HSE06 on r²SCAN geometries run on InGaZnO4 in the amorphous state, Zn atom (with a share of the trapped electrons; neighbours O at 2.02, 2.05 and 2.08 Å; nearest metal Ga at 2.50 Å; 1.48 Å from the defect) at an O vacancy (charge 0; the missing O was bonded to 1 Ga and 2 Zn; nearest metals Ga at 1.5 Å, Zn at 1.5 Å, Zn at 2.2 Å, Ga at 3.2 Å and Ga at 3.6 Å) (remark: such values missed their lab check; a learned potential made the glass) finished: zinc-67 quadrupolar coupling C_Q = 27.1 MHz, asymmetry parameter η of the electric field gradient tensor = 0.44
r²SCAN with semicore states run on indium zinc oxide (amorphous, 1 In per 3 Zn), Zn atom (bonded to 4 O at 1.93 to 2.05 Å), pristine structure from quench run 2 (remark: such values missed their lab check; a learned potential made the glass) finished: zinc-67 quadrupolar coupling C_Q = 19.1 MHz
HSE06 on r²SCAN geometries run on amorphous InGaZnO_x (In/Ga/Zn molar ratio 1/1/4), Zn atom (bonded to 4 O at 1.91 to 2.07 Å), pristine structure from quench run 4 (remark: such values missed their lab check; a learned potential made the glass) finished: zinc-67 quadrupolar coupling C_Q = 24.7 MHz
r²SCAN with semicore states run on amorphous In-Zn oxide (In:Zn = 1:1), Zn atom (bonded to 4 O at 1.95 to 2.05 Å), defect-free, quenched sample 2 (remark: such values missed their lab check; a learned potential made the glass) finished: zinc-67 quadrupolar coupling C_Q = 28.3 MHz